- Cs2Li4Br5Cl in I-42m, P = 1 GPa: DFT (LDA) volume 25 Å³ per atom
- ordered Ga0.6Al0.4Bi in I-4m2: DFT (r2SCAN) volume 32 Å³ per atom
- CsNa2As in Fm-3m: DFT (r2SCAN) volume 29 Å³ per atom
- Ag2Zn2AlGaTe6 in P1, at 1.5 GPa: PET-MAD-S 1.6 (machine-learned potential) volume 29 Å³ per atom
- Hf3Al2B4 in R32, [1-100] axis strained uniaxially by -0.8%: PET-OMAD-S (machine-learned potential) volume 12 Å³ per atom
- In4BAs4Sb in R3m, at 3 GPa: DFT (r2SCAN) volume 26 Å³ per atom
- ordered ZnSn0.5Si0.5As1.5P0.5 in P1: hybrid DFT (HSE06) volume 23 Å³ per atom
- TlAt in Fm-3m: optB88-vdW volume 46 Å³ per atom